Computed values

Rh (space group Fm-3m), (5 3 -1) surface, unreconstructed, vicinal to (110) by r2SCAN+rVV10 on rescaled PBEsol geometries (remark: not checked against measurements; run without spin, though a magnetic state lies lower) -> work function 4.7 eV